ordered Sn0.3Si0.7 [R3m, no. 160], +1.5% (0001) biaxial strain, out-of-plane dimension fixed / TPSS / density of states within about 0.2 eV of the Fermi level 0.035 states/eV per atom
1T-PtTe2 / PBE+D3(BJ) / density of states within about 0.2 eV of the Fermi level 0.420 states/eV per atom / mean Fermi velocity 5.906 10⁵ m/s
Fe2 Pd3 Pt3 [P4mm, no. 99], biaxially strained by -2.25% in the (001) plane / DFT-PBEsol / density of states within about 0.2 eV of the Fermi level 0.916 states/eV per atom / spin polarisation near the Fermi level -35.68 % / largest spin moment on one atom 3.356 μB
Au1 La1 [Cmcm, no. 63] / DFT-r2SCAN / density of states within about 0.2 eV of the Fermi level 0.682 states/eV per atom / mean Fermi velocity 4.751 10⁵ m/s
CdMnO2 [R-3m], at 15 GPa / DFT (LDA) (remark: doubtful) / density of states within about 0.2 eV of the Fermi level 0.177 states/eV per atom / spin polarisation near the Fermi level 82.10 %
SnNbSe2Te2 [P3m1] / PBE+D3(BJ) / density of states within about 0.2 eV of the Fermi level 0.756 states/eV per atom
In2PSb [C222], on the lattice of In2AsSb / LDA+SOC / density of states within about 0.2 eV of the Fermi level 0.456 states/eV per atom / mean Fermi velocity 8.436 10⁵ m/s
Cr2AlB2 MAB phase / AM05 / density of states within about 0.2 eV of the Fermi level 0.497 states/eV per atom
Se4 Sn1 Ta1 [P-3m1, no. 164] / DFT-PBE / density of states within about 0.2 eV of the Fermi level 0.339 states/eV per atom
Mn1 V1 [P-6m2, no. 187] / rVV10 / density of states within about 0.2 eV of the Fermi level 1.743 states/eV per atom / mean Fermi velocity 2.565 10⁵ m/s / spin polarisation near the Fermi level -8.16 % / largest spin moment on one atom 1.390 μB
MgIn3 [Pm-3m] / SCAN / density of states within about 0.2 eV of the Fermi level 0.335 states/eV per atom / mean Fermi velocity 13.90 10⁵ m/s
ordered Hf0.5Ti0.5B [Pmc2_1, no. 26] / LAK / density of states within about 0.2 eV of the Fermi level 0.416 states/eV per atom
WMoCu3Al3 [Pmm2], +0.8% uniaxial strain along [100] / DFT-PBE / density of states within about 0.2 eV of the Fermi level 0.515 states/eV per atom / energy relative to the unstrained cell 0.235 meV/atom / uniaxial stress, positive in tension 0.714 GPa
Cl1 O1 V1, two-dimensional crystal, -1% equibiaxial in-plane strain / vdW-DF-C09 / density of states within about 0.2 eV of the Fermi level 0.898 states/eV per atom / spin polarisation near the Fermi level 100 % / largest spin moment on one atom 1.887 μB / energy relative to the unstrained cell 2.101 meV/atom / mean in-plane stress, positive in tension -1.092 N/m
ordered In0.5Ga0.5O [R3m, no. 160] / DFT (LDA) / density of states within about 0.2 eV of the Fermi level 0.125 states/eV per atom
C4 Ge1 Pb5 [Imm2, no. 44] / DFT (LDA) / density of states within about 0.2 eV of the Fermi level 0.078 states/eV per atom
Bi2 In2 Li3 [C2/m, no. 12] / DFT-PBE / density of states within about 0.2 eV of the Fermi level 0.299 states/eV per atom
As2 La1 Ru3 [P6/mmm, no. 191] / DFT (LDA) / density of states within about 0.2 eV of the Fermi level 0.663 states/eV per atom
Fe1 Se1 [P4/nmm, no. 129], under uniaxial strain of +1.5% in the [110] direction / DFT-r2SCAN (remark: doubtful) / density of states within about 0.2 eV of the Fermi level 0.698 states/eV per atom / mean Fermi velocity 2.537 10⁵ m/s
Co1 Ge1 Ni1 Si1 [Pmn2_1, no. 31], biaxially strained by -2.4% in the (001) plane / DFT-PBEsol / density of states within about 0.2 eV of the Fermi level 0.399 states/eV per atom
Ba2ZrRuO6 [Fm-3m], at 1.5 GPa / DFT-PBEsol / density of states within about 0.2 eV of the Fermi level 0.255 states/eV per atom / largest spin moment on one atom 1.366 μB
Co1 Ni1 Ru1 Ta1 [Pmmm, no. 47] / LDA (VWN) / density of states within about 0.2 eV of the Fermi level 0.997 states/eV per atom / mean Fermi velocity 2.760 10⁵ m/s / spin polarisation near the Fermi level 1.64 % / largest spin moment on one atom 0.486 μB
Ca1 Cu1 P1 [P6_3/mmc, no. 194], biaxially strained by +1% in the (0001) plane / optB88-vdW / density of states within about 0.2 eV of the Fermi level 0.116 states/eV per atom
Mn2 Sb2 Sc1 [P-3m1, no. 164], biaxially strained by -1.2% in the (0001) plane / PW91 / density of states within about 0.2 eV of the Fermi level 0.862 states/eV per atom / largest spin moment on one atom 3.211 μB